First-principles data

monoclinic germanium arsenide (space group C2/m), gap: HSE06, wavelength: 589, thickness: 500 | r2SCAN | computed Kane energy at the minimum direct band gap: 1.63 eV
LiF·2H2O (space group I-42d) | r²SCAN+rVV10 | net magnetization: 0.00 μ_B/atom
LaO2 (space group C2/m) | HSE06 | computed smallest valence-to-conduction band separation at the same k-point: 4.25 eV
Cr3 La1 O6 (space group R3) | PBE | density: 5.83 g/cc | energy relative to competing phases: 104 meV/atom | atomization energy per atom: 5.80 eV/atom
Cs2RuCl7 (space group Fm-3m) | r²SCAN+rVV10 | density: 3.37 g/cc | atomization energy per atom: 3.10 eV/atom | density of states at the Fermi level: 0.347 per eV per atom
Li1 O5 Rb1 Si2 (space group P21/c) | r2SCAN | net magnetization: 0.00 μ_B/atom
Nb4GeAs3 (space group C2) | r2SCAN | formation enthalpy: -0.64 eV/atom
Br1 F1 Yb1 (space group P4/nmm) | r2SCAN | optical dielectric constant calculated with r2SCAN: 4.09
MgAl2Se4 (space group R-3m) | HSE06 with spin-orbit coupling | computed bandgap energy: 2.02 eV
LiCrSe2 (space group Pnma) | r2SCAN | computed bandgap energy: 1.15 eV
Fe5Co3 (space group Im-3m) | PBE | atomic volume: 11.5 Å^3/atom
Li2 Mg1 O4 Zr1 (space group I-4m2) | G0W0 from r²SCAN | computed E_g,dir − E_g (G0W0, no excitonic effects): 0.25 eV
FeSi-type cobalt monosilicide | r2SCAN | atomic volume: 10.5 Å^3/atom
Cd8 Cu9 La2 (space group R-3m) | r2SCAN | atomic volume: 17.8 Å^3/atom
chalcostibite copper antimony disulfide | r2SCAN | density: 4.93 g/cc | atomization energy per atom: 3.41 eV/atom; vs expt.: density = 4.95 g/cm³ (chalcostibite, natural mineral)
ZnSeO3·H2O (space group P21/c) | r²SCAN+rVV10 | computed bandgap energy: 4.34 eV
Ag3 Cr2 F12 (space group P-3) | r²SCAN+U | formation enthalpy: -2.10 eV/atom
K2CuP (space group P3121) | HSE06 | net magnetization: 0.00 μ_B/atom
Eu2NBr (space group P63/mmc) | the free ion's multiplets | 300 K effective moment of the f-block ion in the free-ion limit: 7.9 μ_B
Fe(OH)3·H2O (space group P1) | r²SCAN+U+rVV10 | highest magnetic moment on any atom: 4.01 μ_B | J_s: 0.00 T | energy change from FM to the most stable non-FM ordering: -102 meV per magnetic atom
Ni2 Sb1 Te2 (space group P63/mmc) | PBE | computed bandgap energy: 0.00 eV
silicon pyrophosphate (space group I-4) | PBE | density: 1.44 g/cc | atomization energy per atom: 5.51 eV/atom; vs expt.: SiP2O7 (AIII, monoclinic, P21/c): density = 3.046 g/cm³ (single crystal, X-ray density, X-ray diffraction)
MnNiSb2 (space group P-3m1) | r2SCAN | highest magnetic moment on any atom: 3.85 μ_B | J_s: 0.00 T | unsigned degree of spin polarisation at E_F: 0.0 % | energy change from FM to the most stable non-FM ordering: -38.5 meV per magnetic atom
MoN (space group P-6m2) | r2SCAN | bulk modulus B_0: 369 GPa; vs expt.: MoN (δ, hexagonal): bulk modulus = 345 GPa